Simulation summary

| Formula | Symmetry | Case | Method | Remark | Result |
|---|---|---|---|---|---|
| VW3Si8 | Immm | - | PW91 | doubtful: the average over energy may be far from the value at the Fermi level itself, and can even change the other way | density of states N(E) averaged over approximately E_F ± 0.4 eV 0.246 states/eV per atom |
| orthorhombic palladium monosilicide | - | - | revTPSS | - | density of states N(E) averaged over approximately E_F ± 0.4 eV 0.279 states/eV per atom |
| TaWS4 | P-3m1 | - | optB88-vdW | doubtful | density of states N(E) averaged over approximately E_F ± 0.4 eV 0.323 states/eV per atom |
| Mo2Se8TaW | Cm | +2.25% uniaxial strain along [001], other dimensions held | GFN1-xTB (tight binding) | - | density of states N(E) averaged over approximately E_F ± 0.4 eV 0.303 states/eV per atom; E(ε) − E(0) 4.264 meV per atom; uniaxial stress (tension positive) 3.135 GPa |
| LuRe6Sn6 | P6/mmm | -2.4% biaxial strain in the (0001) plane | GGA-PBEsol | - | density of states N(E) averaged over approximately E_F ± 0.4 eV 0.679 states/eV per atom; mean biaxial stress (tension positive) -10.05 GPa |
| MoS2Se2Ta | P3m1 | - | PBE+D3(BJ) | - | density of states N(E) averaged over approximately E_F ± 0.4 eV 0.351 states/eV per atom |
| CoFe9Pd2 | P4/mmm | - | AM05 | - | density of states N(E) averaged over approximately E_F ± 0.4 eV 0.845 states/eV per atom; spin polarization near the Fermi level -51.57 %; maximum site-projected spin moment 2.811 μ_B |
| rubidium-intercalated graphite (RbC8) | - | at 4 GPa | PBE+D3(BJ) | doubtful | density of states N(E) averaged over approximately E_F ± 0.4 eV 0.173 states/eV per atom |
| HfN3TiZr | C2/m | - | GGA-PBE | - | density of states N(E) averaged over approximately E_F ± 0.4 eV 0.321 states/eV per atom |
| VW4Si10 | I4/mmm | at 2 GPa | GGA-PBE | - | density of states N(E) averaged over approximately E_F ± 0.4 eV 0.211 states/eV per atom |
| Al3B5N8 | P3m1 | at 3 GPa | r²SCAN+D3(BJ) | - | density of states N(E) averaged over approximately E_F ± 0.4 eV 0.159 states/eV per atom |
| Al2B2N3P | P3m1 | - | PBE+D3 | - | density of states N(E) averaged over approximately E_F ± 0.4 eV 0.132 states/eV per atom |
| MoNb3O8 | C222 | +1.5% uniaxial strain along [001], other dimensions held | GGA-PBE | - | density of states N(E) averaged over approximately E_F ± 0.4 eV 0.165 states/eV per atom |
| SnSi5C3Ge3 | Cm | - | LDA | - | density of states N(E) averaged over approximately E_F ± 0.4 eV 0.226 states/eV per atom |
| C6Si5Ta | P3m1 | - | optB86b-vdW | - | density of states N(E) averaged over approximately E_F ± 0.4 eV 0.180 states/eV per atom |
| pyrite-type palladium diselenide | - | started as Pbca | vdW-DF-C09 | - | density of states N(E) averaged over approximately E_F ± 0.4 eV 0.574 states/eV per atom; G_VRH 24.90 GPa; VRH Young's modulus 68.47 GPa; C11 121.0 GPa; C12 76.45 GPa; C44 26.84 GPa |
| Ta2NbCo9 | P-3m1 | at 10 GPa | r²SCAN | - | density of states N(E) averaged over approximately E_F ± 0.4 eV 0.796 states/eV per atom |
| Hf2N6Nb3Zr | P3m1 | - | WC | - | density of states N(E) averaged over approximately E_F ± 0.4 eV 0.374 states/eV per atom |
| V3O4 | Fd-3m | - | AM05 | - | density of states N(E) averaged over approximately E_F ± 0.4 eV 0.868 states/eV per atom; spin polarization near the Fermi level 37.39 %; maximum site-projected spin moment 1.639 μ_B |
| Sr5Si3 | I4/mcm | +1% biaxial strain in the (001) plane | GGA-PBEsol | doubtful | density of states N(E) averaged over approximately E_F ± 0.4 eV 0.496 states/eV per atom |
| As4Ca3Cl4P2 | P3m1 | - | LDA | doubtful | density of states N(E) averaged over approximately E_F ± 0.4 eV 0.416 states/eV per atom |
| FeCl2 | C2/m | +1.5% uniaxial strain along [010] | GGA-PBEsol | not the ground state; doubtful | density of states N(E) averaged over approximately E_F ± 0.4 eV 0.968 states/eV per atom |
| Al5Co4NbTi2 | Pm | -2.25% biaxial strain in the (100) plane, other dimensions held | GGA-PBE | - | density of states N(E) averaged over approximately E_F ± 0.4 eV 0.750 states/eV per atom |
| WMoTe4 | P21/m | +4.5% uniaxial strain along [100] | PBE+D3(BJ) | - | density of states N(E) averaged over approximately E_F ± 0.4 eV 0.387 states/eV per atom; E(ε) − E(0) 19.45 meV per atom; uniaxial stress (tension positive) 5.504 GPa |